At the HSE06 level, a (100) slab of Ag8 Au1 Pt2 (C2/m) (film 21.0 angstroms in thickness) (remark: doubtful: it includes the strain energy of another functional's geometry) shows a surface energy γ of 1.42 J m-2.
According to HSE06, the (11-20) surface of Mg2SeTe (P3m1) (13.2 Å film) has a theoretical VBM–CBM gap of 3.20 eV.